LDA gives CdMg4O5 [I-4m2] (-2.4% biaxial strain in the (001) plane) an effective mass of electrons of 0.34 mₑ.

PBEsol gives Ni2CoFe [Fm-3m] a volume per atom of 11 Å³ per atom.

PBE+D3(BJ) gives selenium disulfide [C2] (+2% biaxial strain parallel to (010), zero out-of-plane strain) a static dielectric constant κ of 9.

PET-OMat-S (machine-learned potential) predicts that Zn3MgO4 [Cm] (ordered P3m1 structure) has a volume per atom of 12 Å³ per atom.

PBEsol predicts that Al2Sc3N5 [C2/m] ((100) biaxial strain, ε = -1.5%) has a volume per atom of 10 Å³ per atom.

PET-OMat-S (machine-learned potential) predicts that SnPbSeTe [P4/mmm] (under 4 GPa) has a volume per atom of 29 Å³ per atom.

PBEsol gives Ir2NbTa [P4/mmm] (+1.6% biaxial strain parallel to (001), zero out-of-plane strain) an electronic density of states near the Fermi level (within about 0.2 eV) of 0.804 states/eV per atom, an E_strain of 14.78 meV atom⁻¹ and an average of the two in-plane principal stresses (tension taken as positive) of 9.542 GPa.

LDA+SOC gives an isolated sheet of ReMoS4 an electron work function of 4.8 eV.

PBE gives wurtzite magnesium sulfide [P63mc] a ρ_calc of 2.030 g cm⁻³, a mean distance to the closest neighbouring atom of 2.463 Å, a lattice constant a of 4.051 Å, a c-axis lattice parameter of 6.486 Å and an average Mg-site bond length (4 nearest neighbors) of 2.465 Å. Experiment gives MgS (cubic, Fm-3m) a density of 2.68 g/cm³ (theoretical density).

r2SCAN predicts that TiZr2HfO8 [C222] (under uniaxial strain of +1.6% in the [001] direction, other dimensions fixed) has an E_strain of 2.948 meV atom⁻¹ and a tension-positive uniaxial stress of 4.318 GPa.

r2SCAN predicts that Cd2SeTe [R-3m] has an electronic density of states near the Fermi level (within about 0.2 eV) of 0.224 states/eV per atom and a Fermi velocity averaged over the Fermi surface of 4.139 10⁵ m/s.

PBEsol gives rhombohedral perovskite lanthanum aluminate (+1.5% uniaxial strain parallel to [11-20]) an effective mass of electrons of 0.67 mₑ.

PBEsol gives Be3B2O6 [P42/mnm] a lattice constant a of 4.337 Å, a c-axis lattice parameter of 8.082 Å, a ρ_calc of 3.160 g cm⁻³, a mean distance to the closest neighbouring atom of 1.541 Å, a shortest O nearest-neighbour distance of 1.457 Å and a longest O–neighbour distance in the first coordination sphere of 1.468 Å.

PBEsol gives VMgBaO4 [I4mm] a calculated bandgap of 0.0 eV.

CHGNet 0.3.0 (machine-learned potential) predicts that PZT 50/50 [R3m] ((0001) biaxial strain, ε = -1.6%) has a volume per atom of 14 Å³ per atom.

PET-OMAD-S (machine-learned potential) predicts that HgAg3 [Pm-3m] has a volume per atom of 18 Å³ per atom.

PBE gives Heusler Pd2MnSb [Fm-3m] a magnetic moment of 1.1 Bohr magnetons per atom. As measured, it has a saturation moment per atom of 1.1 μB (L2_1 Heusler).

r2SCAN+rVV10 gives cubic rubidium telluride a volume per atom of 51 Å³ per atom.

PBE gives HgCd2Mg2Se5 [P3m1] ((11-20) biaxial strain, ε = +1.5%) an E_strain of 2.484 meV atom⁻¹ and an average of the two in-plane principal stresses (tension taken as positive) of 0.987 GPa.

PBE gives In2AgPdBa [I4mm] (remark: doubtful: it includes the strain energy of another functional's geometry) an E_f of -0.4 eV atom⁻¹.

PBE predicts that Mg6ZnO7 [R-3m] (+1% biaxial strain in the (11-20) plane) has an effective mass of electrons of 0.41 mₑ.

GFN1-xTB (tight binding) predicts that diamond (carbon) ((001) biaxial strain, ε = +1.5%) has a calculated Eg^dir of 5.478 eV. In experiments on unstrained C (diamond, Fd-3m), the smallest direct gap is 7.2 eV (298 K).

PBE+D3(BJ) predicts that AgIn2N [P4/mmm] has a Fermi-level density of states of 0.384 states/eV per atom.

MS2 gives an isolated sheet of Hf4S5Se3 an E_vac − E_VBM of 6.1 eV.